180° domain wall on (010) in ferroelectric orthorhombic Pca2_1 Hf0.5Zr0.5O2 with Sc substituted for Hf at the wall, tetragonal pattern unchanged across the wall, polar layers unshifted, cations ordered in alternating planes ⊥ c, charge q = -1, defect position (0, 0, 0) in nonpolar parent-cell coordinates, wall area 53 Å²/defect, non-crossing wall motion (each O stays in its own cation tetrahedron)
functional: HSE06 on r2SCAN+rVV10 geometries
remark: not checked against measurements; uncorrected for its images' field, which can attract the wall
barrier to the wall stepping through the defect in the more favourable direction: 0.078 eV
Eb (wall step through the defect, harder direction): 0.192 eV
overall energy barrier for the domain wall to pass the defect, easier direction: 0.294 eV
overall migration barrier of the domain wall past the defect in the harder direction: 0.294 eV

positively charged hydrogen interstitial bound to O at the 180° domain wall on the (10-10) plane of wurtzite ZnO, zigzag inversion domain boundary (IDB*), charge state q = +1, one defect per 101 Å² of wall, planar wall motion
functional: r2SCAN on r2SCAN+rVV10 geometries
remark: not checked against measurements; the defect partly reverses its neighbours; uncorrected for its images' field, which can attract the wall
barrier to the wall stepping through the defect in the more favourable direction: 0.962 eV
Eb (wall step through the defect, harder direction): 1.404 eV
overall energy barrier for the domain wall to pass the defect, easier direction: 1.867 eV
overall migration barrier of the domain wall past the defect in the harder direction: 1.867 eV

Mg_Hf–V_O pair at the 180° domain wall lying in the (010) plane of the polar o-phase (Pca2₁) of Hf0.5Zr0.5O2, Pbca-type DW (tetragonal-mode reversal, no polar-layer shift), alternating (001) cation planes, charge state 0, complex at (0, 0, 0) and (0.25, -0.25, 0.25) of the nonpolar parent, 3-coordinate O site, 53 Å² of DW per complex, DW migration with O crossing the cation plane
functional: PBEsol on r2SCAN+rVV10 geometries
remark: not checked against measurements
barrier to the wall stepping through the defect in the more favourable direction: 0.873 eV
Eb (wall step through the defect, harder direction): 0.962 eV
overall energy barrier for the domain wall to pass the defect, easier direction: 0.925 eV
overall migration barrier of the domain wall past the defect in the harder direction: 0.962 eV
clean-wall barrier for an equal wall area: 0.729 eV

180° domain wall on (010) in ferroelectric orthorhombic Pca2_1 HfO2 with Gd substituted for Hf at the wall, Pbca-like wall, tetragonal mode reversed, polar layers in registry, charge state -1, defect at (0, 0, 0) in the nonpolar parent cell, one defect per 53 Å² of wall, wall motion with O passing through the cation plane
functional: r2SCAN+rVV10
remark: not checked against measurements; uncorrected for its images' field, which can attract the wall
barrier to the wall stepping through the defect in the more favourable direction: 0.880 eV
Eb (wall step through the defect, harder direction): 0.937 eV
overall energy barrier for the domain wall to pass the defect, easier direction: 0.912 eV
overall migration barrier of the domain wall past the defect in the harder direction: 0.965 eV

magnesium replacing aluminum paired with oxygen replacing nitrogen at the 180-degree domain wall on (21-30) in wurtzite AlN, IDB* inversion domain boundary, kinks every 2½ unit cells, wall step by motion of these kinks, defect charge 0, positions (0.333, 0.667, 0) and (0.333, 0.667, -0.5) in units of the nonpolar parent's lattice vectors, 1 defect per 82 Å² of wall
functional: PBEsol on r2SCAN+rVV10 geometries
remark: not checked against measurements
barrier to the wall stepping through the defect in the more favourable direction: 0.463 eV
Eb (wall step through the defect, harder direction): 0.744 eV
overall energy barrier for the domain wall to pass the defect, easier direction: 1.132 eV
overall migration barrier of the domain wall past the defect in the harder direction: 1.507 eV
clean-wall barrier for an equal wall area: 0.940 eV

180° domain wall on (010) in ferroelectric orthorhombic Pca2_1 ZrO2 with Gd substituted for Zr at the wall, Pbca-like wall, tetragonal mode reversed, polar layers in registry, charge state -1, defect at (0, 0, 0) in the nonpolar parent cell, one defect per 54 Å² of wall, wall motion with O passing through the cation plane
functional: r2SCAN on r2SCAN+rVV10 geometries
remark: not checked against measurements; uncorrected for its images' field, which can attract the wall
barrier to the wall stepping through the defect in the more favourable direction: 0.757 eV
Eb (wall step through the defect, harder direction): 0.795 eV
overall energy barrier for the domain wall to pass the defect, easier direction: 0.757 eV
overall migration barrier of the domain wall past the defect in the harder direction: 0.795 eV

O-bound H⁺ at the 180° DW on (100) in o-HfO2 (Pca2_1), tetragonal mode preserved across the wall, polar layers in registry, charge state +1, defect at (0.25, 0.75, 0.25) in the nonpolar parent cell, 3-fold coordinated O site, one defect per 51 Å² of wall, wall motion with O remaining inside its cation tetrahedron
functional: r2SCAN on r2SCAN+rVV10 geometries
remark: not checked against measurements; the fixed cell favours places midway through a step; depends on the cell's width; a lower path may be missing; uncorrected for its images' field, which can attract the wall
barrier to the wall stepping through the defect in the more favourable direction: 0.610 eV
Eb (wall step through the defect, harder direction): 0.691 eV
overall energy barrier for the domain wall to pass the defect, easier direction: 0.707 eV
overall migration barrier of the domain wall past the defect in the harder direction: 0.715 eV

Ti_Ga substitutional defect at the 180° DW on (10-10) in wz-GaN, zigzag inversion domain boundary (IDB*), charge state q = +1, one defect per 99 Å² of wall, planar wall motion
functional: PBEsol on r2SCAN+rVV10 geometries
remark: not checked against measurements; uncorrected for its images' field, which can attract the wall
barrier to the wall stepping through the defect in the more favourable direction: 2.914 eV
Eb (wall step through the defect, harder direction): 2.952 eV
overall energy barrier for the domain wall to pass the defect, easier direction: 3.445 eV
overall migration barrier of the domain wall past the defect in the harder direction: 3.454 eV

Al in place of Hf at the 180° domain wall on (010) in polar orthorhombic (Pca21) Hf0.5Zr0.5O2, with the tetragonal pattern reversed and the polar layers in register, which is locally Pbca, cations ordered in planes that alternate along c, charge -1, defect at (0, 0, 0) of the non-polar parent's cell, one defect per 53 Å² of wall, wall moving with oxygen crossing the cation plane
functional: LDA on r2SCAN+rVV10 geometries
remark: not checked against measurements; uncorrected for its images' field, which can attract the wall
barrier to the wall stepping through the defect in the more favourable direction: 0.606 eV
Eb (wall step through the defect, harder direction): 0.785 eV
overall energy barrier for the domain wall to pass the defect, easier direction: 0.949 eV
overall migration barrier of the domain wall past the defect in the harder direction: 0.956 eV

Hf in place of Zr at the 180° domain wall on (010) in polar orthorhombic (Pca21) ZrO2, with the tetragonal pattern reversed and the polar layers in register, which is locally Pbca, charge 0, defect at (0, 0, 0) of the non-polar parent's cell, one defect per 54 Å² of wall, wall moving with oxygen crossing the cation plane
functional: LDA on r2SCAN+rVV10 geometries
remark: not checked against measurements
barrier to the wall stepping through the defect in the more favourable direction: 0.732 eV
Eb (wall step through the defect, harder direction): 0.739 eV
overall energy barrier for the domain wall to pass the defect, easier direction: 0.734 eV
overall migration barrier of the domain wall past the defect in the harder direction: 0.739 eV
clean-wall barrier for an equal wall area: 0.690 eV

Bi in place of Ba at the 180° domain wall on (100) in tetragonal BaTiO3, with a and b clamped to SrTiO3, charge +1, defect at (0, 0, 0) of the non-polar parent's cell, one defect per 65 Å² of wall, wall moving held flat
functional: r2SCAN on r2SCAN+rVV10 geometries
remark: not checked against measurements; the defect partly reverses its neighbours; uncorrected for its images' field, which can attract the wall
barrier to the wall stepping through the defect in the more favourable direction: 0.151 eV
Eb (wall step through the defect, harder direction): 0.534 eV
overall energy barrier for the domain wall to pass the defect, easier direction: 0.535 eV
overall migration barrier of the domain wall past the defect in the harder direction: 0.536 eV

O-site vacancy at the (010)-plane 180° domain wall in Pca2₁ orthorhombic Hf0.5Zr0.5O2, with the tetragonal pattern reversed and the polar layers in register, which is locally Pbca, cations ordered in planes that alternate along c, at +1% biaxial strain across the polar axis, charge 0, defect at (0.25, 0.75, 0.25) of the non-polar parent's cell, 3-fold O site, one defect per 53 Å² of wall, wall moving with oxygen crossing the cation plane
functional: r2SCAN on r2SCAN+rVV10 geometries
remark: not checked against measurements
barrier to the wall stepping through the defect in the more favourable direction: 0.768 eV
Eb (wall step through the defect, harder direction): 0.823 eV
overall energy barrier for the domain wall to pass the defect, easier direction: 0.857 eV
overall migration barrier of the domain wall past the defect in the harder direction: 0.868 eV
clean-wall barrier for an equal wall area: 0.820 eV